Calculated properties

Task: estimate the r²SCAN+rVV10 result for amorphous Si58Mg21P21 oxide (remark: a learned potential made the glass; this method failed its lab check; its conductivities tend to be low).
Answer: Allen–Feldman thermal conductivity κ_AF at T = 600 K 1.02 W/(m·K)

Task: estimate the r²SCAN+rVV10 result for glassy silicon lanthanum hafnium oxide (Si0.37La0.36Hf0.27O1.82) (remark: a learned potential made the glass; this method failed its lab check; its conductivities tend to be low).
Answer: Allen–Feldman thermal conductivity κ_AF at T = 100 K 0.345 W/(m·K), Allen–Feldman thermal conductivity κ_AF at T = 150 K 0.455 W/(m·K), Allen–Feldman thermal conductivity κ_AF at T = 200 K 0.532 W/(m·K), Allen–Feldman thermal conductivity κ_AF at T = 250 K 0.587 W/(m·K), Allen–Feldman thermal conductivity κ_AF at T = 400 K 0.678 W/(m·K) and Allen–Feldman thermal conductivity κ_AF at T = 500 K 0.709 W/(m·K)

Task: estimate the r²SCAN+rVV10 result for glassy aluminum lanthanum zirconium oxide (Al0.61La0.25Zr0.14O1.57) (remark: a learned potential made the glass; this method failed its lab check; its conductivities tend to be low).
Answer: Allen–Feldman thermal conductivity κ_AF at T = 600 K 1.11 W/(m·K)

Q: What does r²SCAN+rVV10 give for glassy silicon lanthanum magnesium potassium oxide (Si0.75La0.11Mg0.08K0.06O1.775) (remark: a learned potential made the glass; this method failed its lab check; its conductivities tend to be low)?
A: The Allen–Feldman thermal conductivity κ_AF at T = 600 K is 0.928 W/(m·K).

Task: estimate the r²SCAN+rVV10 result for amorphous In89Hf11 oxide (remark: a learned potential made the glass; this method failed its lab check; its conductivities tend to be low).
Answer: Allen–Feldman thermal conductivity κ_AF at T = 100 K 0.440 W/(m·K), Allen–Feldman thermal conductivity κ_AF at T = 150 K 0.581 W/(m·K), Allen–Feldman thermal conductivity κ_AF at T = 200 K 0.679 W/(m·K), Allen–Feldman thermal conductivity κ_AF at T = 250 K 0.746 W/(m·K), Allen–Feldman thermal conductivity κ_AF at T = 400 K 0.846 W/(m·K) and Allen–Feldman thermal conductivity κ_AF at T = 500 K 0.876 W/(m·K)

Q: What does r²SCAN+rVV10 give for glassy lanthanum aluminum titanium niobium oxide (La0.59Al0.22Ti0.11Nb0.08O1.635) (remark: a learned potential made the glass; this method failed its lab check; its conductivities tend to be low)?
A: The Allen–Feldman thermal conductivity κ_AF at T = 600 K is 0.864 W/(m·K).

Task: estimate the r²SCAN+rVV10 result for glassy silicon magnesium aluminum oxide (Si0.5Mg0.27Al0.23O1.615) (remark: a learned potential made the glass; this method failed its lab check; its conductivities tend to be low).
Answer: Allen–Feldman thermal conductivity κ_AF at T = 100 K 0.490 W/(m·K), Allen–Feldman thermal conductivity κ_AF at T = 150 K 0.711 W/(m·K), Allen–Feldman thermal conductivity κ_AF at T = 200 K 0.867 W/(m·K), Allen–Feldman thermal conductivity κ_AF at T = 250 K 0.976 W/(m·K), Allen–Feldman thermal conductivity κ_AF at T = 400 K 1.16 W/(m·K) and Allen–Feldman thermal conductivity κ_AF at T = 500 K 1.23 W/(m·K)

Task: estimate the r²SCAN+rVV10 result for glassy SiCaON (31.7 at.% Si, 10 at.% Ca, 28 at.% O and 30.3 at.% N) (remark: a learned potential made the glass; this method failed its lab check; its conductivities tend to be low).
Answer: Allen–Feldman thermal conductivity κ_AF at T = 100 K 0.448 W/(m·K), Allen–Feldman thermal conductivity κ_AF at T = 150 K 0.664 W/(m·K), Allen–Feldman thermal conductivity κ_AF at T = 200 K 0.820 W/(m·K), Allen–Feldman thermal conductivity κ_AF at T = 250 K 0.934 W/(m·K), Allen–Feldman thermal conductivity κ_AF at T = 400 K 1.13 W/(m·K) and Allen–Feldman thermal conductivity κ_AF at T = 500 K 1.20 W/(m·K)

Q: What does r²SCAN+rVV10 give for glassy Te-Sb-Se-Si (28 at.% Sb, 22 at.% Se and 20 at.% Si, balance Te) (remark: a learned potential made the glass; this method failed its lab check; its conductivities tend to be low)?
A: The Allen–Feldman thermal conductivity κ_AF at T = 100 K is 0.114 W/(m·K), the Allen–Feldman thermal conductivity κ_AF at T = 150 K is 0.118 W/(m·K), the Allen–Feldman thermal conductivity κ_AF at T = 200 K is 0.120 W/(m·K), the Allen–Feldman thermal conductivity κ_AF at T = 250 K is 0.122 W/(m·K), the Allen–Feldman thermal conductivity κ_AF at T = 400 K is 0.123 W/(m·K) and the Allen–Feldman thermal conductivity κ_AF at T = 500 K is 0.123 W/(m·K).

Task: estimate the r²SCAN+rVV10 result for glassy SiYON (23.1 at.% Si, 14.8 at.% Y, 49.7 at.% O and 12.4 at.% N) (remark: a learned potential made the glass; this method failed its lab check; its conductivities tend to be low).
Answer: Allen–Feldman thermal conductivity κ_AF at T = 600 K 0.922 W/(m·K)

Task: estimate the r²SCAN+rVV10 result for glassy Te-Ge-As-Sb (24 at.% Ge, 10 at.% As and 8 at.% Sb, balance Te) (remark: a learned potential made the glass; this method failed its lab check; its conductivities tend to be low).
Answer: Allen–Feldman thermal conductivity κ_AF at T = 100 K 0.130 W/(m·K), Allen–Feldman thermal conductivity κ_AF at T = 150 K 0.135 W/(m·K), Allen–Feldman thermal conductivity κ_AF at T = 200 K 0.137 W/(m·K), Allen–Feldman thermal conductivity κ_AF at T = 250 K 0.138 W/(m·K), Allen–Feldman thermal conductivity κ_AF at T = 400 K 0.139 W/(m·K) and Allen–Feldman thermal conductivity κ_AF at T = 500 K 0.139 W/(m·K)

Task: estimate the r²SCAN+rVV10 result for amorphous Si93Mg7 oxynitride with 82% N (remark: a learned potential made the glass; this method failed its lab check; its conductivities tend to be low).
Answer: Allen–Feldman thermal conductivity κ_AF at T = 100 K 0.475 W/(m·K), Allen–Feldman thermal conductivity κ_AF at T = 150 K 0.772 W/(m·K), Allen–Feldman thermal conductivity κ_AF at T = 200 K 1.00 W/(m·K), Allen–Feldman thermal conductivity κ_AF at T = 250 K 1.17 W/(m·K), Allen–Feldman thermal conductivity κ_AF at T = 400 K 1.48 W/(m·K) and Allen–Feldman thermal conductivity κ_AF at T = 500 K 1.59 W/(m·K)

Q: What does r²SCAN+rVV10 give for glassy SiCaON (31.2 at.% Si, 6 at.% Ca, 51.5 at.% O and 11.3 at.% N) (remark: a learned potential made the glass; this method failed its lab check; its conductivities tend to be low)?
A: The Allen–Feldman thermal conductivity κ_AF at T = 100 K is 0.427 W/(m·K), the Allen–Feldman thermal conductivity κ_AF at T = 150 K is 0.610 W/(m·K), the Allen–Feldman thermal conductivity κ_AF at T = 200 K is 0.740 W/(m·K), the Allen–Feldman thermal conductivity κ_AF at T = 250 K is 0.833 W/(m·K), the Allen–Feldman thermal conductivity κ_AF at T = 400 K is 1.00 W/(m·K) and the Allen–Feldman thermal conductivity κ_AF at T = 500 K is 1.06 W/(m·K).

Q: What does r²SCAN+rVV10 give for glassy tantalum barium silicon oxide (Ta0.59Ba0.23Si0.18O2.065) (remark: a learned potential made the glass; this method failed its lab check; its conductivities tend to be low)?
A: The Allen–Feldman thermal conductivity κ_AF at T = 100 K is 0.311 W/(m·K), the Allen–Feldman thermal conductivity κ_AF at T = 150 K is 0.403 W/(m·K), the Allen–Feldman thermal conductivity κ_AF at T = 200 K is 0.469 W/(m·K), the Allen–Feldman thermal conductivity κ_AF at T = 250 K is 0.518 W/(m·K), the Allen–Feldman thermal conductivity κ_AF at T = 400 K is 0.603 W/(m·K) and the Allen–Feldman thermal conductivity κ_AF at T = 500 K is 0.632 W/(m·K).

Q: What does r²SCAN+rVV10 give for glassy lead zirconium aluminum oxide (Pb0.36Zr0.34Al0.3O1.49) (remark: a learned potential made the glass; this method failed its lab check; its conductivities tend to be low)?
A: The Allen–Feldman thermal conductivity κ_AF at T = 100 K is 0.312 W/(m·K), the Allen–Feldman thermal conductivity κ_AF at T = 150 K is 0.440 W/(m·K), the Allen–Feldman thermal conductivity κ_AF at T = 200 K is 0.532 W/(m·K), the Allen–Feldman thermal conductivity κ_AF at T = 250 K is 0.597 W/(m·K), the Allen–Feldman thermal conductivity κ_AF at T = 400 K is 0.699 W/(m·K) and the Allen–Feldman thermal conductivity κ_AF at T = 500 K is 0.730 W/(m·K).

Q: What does r²SCAN+rVV10 give for glassy titanium zirconium yttrium lutetium oxide (Ti0.38Zr0.28Y0.21Lu0.13O1.83) (remark: a learned potential made the glass; this method failed its lab check; its conductivities tend to be low)?
A: The Allen–Feldman thermal conductivity κ_AF at T = 600 K is 1.14 W/(m·K).

Q: What does r²SCAN+rVV10 give for glassy aluminum silicon barium strontium oxide (Al0.71Si0.16Ba0.08Sr0.05O1.515) (remark: a learned potential made the glass; this method failed its lab check; its conductivities tend to be low)?
A: The Allen–Feldman thermal conductivity κ_AF at T = 600 K is 1.23 W/(m·K).

Task: estimate the r²SCAN+rVV10 result for glassy Se-S-Ge (24 at.% S and 9 at.% Ge, balance Se) (remark: a learned potential made the glass; this method failed its lab check; its conductivities tend to be low).
Answer: Allen–Feldman thermal conductivity κ_AF at T = 600 K 0.124 W/(m·K)

Q: What does r²SCAN+rVV10 give for melt-quenched amorphous Si43C36H21 (at.%, mass density 2.448 g cm⁻³) (remark: a learned potential made the glass; this method failed its lab check; its conductivities tend to be low)?
A: The Allen–Feldman thermal conductivity κ_AF at T = 100 K is 0.405 W/(m·K), the Allen–Feldman thermal conductivity κ_AF at T = 150 K is 0.631 W/(m·K), the Allen–Feldman thermal conductivity κ_AF at T = 200 K is 0.794 W/(m·K), the Allen–Feldman thermal conductivity κ_AF at T = 250 K is 0.912 W/(m·K), the Allen–Feldman thermal conductivity κ_AF at T = 400 K is 1.11 W/(m·K) and the Allen–Feldman thermal conductivity κ_AF at T = 500 K is 1.17 W/(m·K).

Q: What does r²SCAN+rVV10 give for glassy Zr-Si-O (cation ratio Zr:Si = 74:26) (remark: a learned potential made the glass; this method failed its lab check; its conductivities tend to be low)?
A: The Allen–Feldman thermal conductivity κ_AF at T = 600 K is 1.04 W/(m·K).

Q: What does r²SCAN+rVV10 give for glassy hafnium silicon yttrium lanthanum oxide (Hf0.51Si0.24Y0.19La0.06O1.875) (remark: a learned potential made the glass; this method failed its lab check; its conductivities tend to be low)?
A: The Allen–Feldman thermal conductivity κ_AF at T = 100 K is 0.375 W/(m·K), the Allen–Feldman thermal conductivity κ_AF at T = 150 K is 0.510 W/(m·K), the Allen–Feldman thermal conductivity κ_AF at T = 200 K is 0.608 W/(m·K), the Allen–Feldman thermal conductivity κ_AF at T = 250 K is 0.679 W/(m·K), the Allen–Feldman thermal conductivity κ_AF at T = 400 K is 0.793 W/(m·K) and the Allen–Feldman thermal conductivity κ_AF at T = 500 K is 0.830 W/(m·K).

Q: What does r²SCAN+rVV10 give for amorphous Si21Sb13Te66 (remark: a learned potential made the glass; this method failed its lab check; its conductivities tend to be low)?
A: The Allen–Feldman thermal conductivity κ_AF at T = 600 K is 0.122 W/(m·K).

Q: What does r²SCAN+rVV10 give for glassy Si7N3 (ρ = 2.320 g/cm³) (remark: a learned potential made the glass; this method failed its lab check; its conductivities tend to be low)?
A: The Allen–Feldman thermal conductivity κ_AF at T = 600 K is 0.874 W/(m·K).

Q: What does r²SCAN+rVV10 give for glassy zirconium zinc hafnium tantalum oxide (Zr0.46Zn0.3Hf0.14Ta0.1O1.75) (remark: a learned potential made the glass; this method failed its lab check; its conductivities tend to be low)?
A: The Allen–Feldman thermal conductivity κ_AF at T = 600 K is 1.06 W/(m·K).

Q: What does r²SCAN+rVV10 give for amorphous Si9Ge7Te62Se22 (remark: a learned potential made the glass; this method failed its lab check; its conductivities tend to be low)?
A: The Allen–Feldman thermal conductivity κ_AF at T = 100 K is 0.116 W/(m·K), the Allen–Feldman thermal conductivity κ_AF at T = 150 K is 0.120 W/(m·K), the Allen–Feldman thermal conductivity κ_AF at T = 200 K is 0.121 W/(m·K), the Allen–Feldman thermal conductivity κ_AF at T = 250 K is 0.122 W/(m·K), the Allen–Feldman thermal conductivity κ_AF at T = 400 K is 0.123 W/(m·K) and the Allen–Feldman thermal conductivity κ_AF at T = 500 K is 0.123 W/(m·K).

Task: estimate the r²SCAN+rVV10 result for glassy Se-Ge-As (30 at.% Ge and 21 at.% As, balance Se) (remark: a learned potential made the glass; this method failed its lab check; its conductivities tend to be low).
Answer: Allen–Feldman thermal conductivity κ_AF at T = 600 K 0.173 W/(m·K)

Task: estimate the r²SCAN+rVV10 result for glassy Si0.838C0.075N0.088:H (20 at.% H, ρ = 2.205 g/cm³) (remark: a learned potential made the glass; the alloy has partly unmixed; this method failed its lab check; its conductivities tend to be low).
Answer: Allen–Feldman thermal conductivity κ_AF at T = 600 K 0.668 W/(m·K)

Q: What does r²SCAN+rVV10 give for glassy Se-Sb-Si (15 at.% Sb and 15 at.% Si, balance Se) (remark: a learned potential made the glass; this method failed its lab check; its conductivities tend to be low)?
A: The Allen–Feldman thermal conductivity κ_AF at T = 600 K is 0.133 W/(m·K).

Task: estimate the r²SCAN+rVV10 result for glassy titanium magnesium oxide (Ti0.88Mg0.12O1.88) (remark: a learned potential made the glass; this method failed its lab check; its conductivities tend to be low).
Answer: Allen–Feldman thermal conductivity κ_AF at T = 600 K 1.51 W/(m·K)

Q: What does r²SCAN+rVV10 give for amorphous Si64C17N11O8 at 2.235 g/cm³ (remark: a learned potential made the glass; this method failed its lab check; its conductivities tend to be low)?
A: The Allen–Feldman thermal conductivity κ_AF at T = 100 K is 0.355 W/(m·K), the Allen–Feldman thermal conductivity κ_AF at T = 150 K is 0.505 W/(m·K), the Allen–Feldman thermal conductivity κ_AF at T = 200 K is 0.599 W/(m·K), the Allen–Feldman thermal conductivity κ_AF at T = 250 K is 0.658 W/(m·K), the Allen–Feldman thermal conductivity κ_AF at T = 400 K is 0.744 W/(m·K) and the Allen–Feldman thermal conductivity κ_AF at T = 500 K is 0.769 W/(m·K).

Q: What does r²SCAN+rVV10 give for glassy SiN0.852 (ρ = 2.782 g/cm³) (remark: a learned potential made the glass; this method failed its lab check; its conductivities tend to be low)?
A: The Allen–Feldman thermal conductivity κ_AF at T = 600 K is 1.38 W/(m·K).

Q: What does r²SCAN+rVV10 give for glassy HfAlZrON (29.7 at.% Hf, 5.6 at.% Al, 1.9 at.% Zr, 45.9 at.% O and 17 at.% N) (remark: a learned potential made the glass; this method failed its lab check; its conductivities tend to be low)?
A: The Allen–Feldman thermal conductivity κ_AF at T = 100 K is 0.396 W/(m·K), the Allen–Feldman thermal conductivity κ_AF at T = 150 K is 0.547 W/(m·K), the Allen–Feldman thermal conductivity κ_AF at T = 200 K is 0.665 W/(m·K), the Allen–Feldman thermal conductivity κ_AF at T = 250 K is 0.753 W/(m·K), the Allen–Feldman thermal conductivity κ_AF at T = 400 K is 0.899 W/(m·K) and the Allen–Feldman thermal conductivity κ_AF at T = 500 K is 0.945 W/(m·K).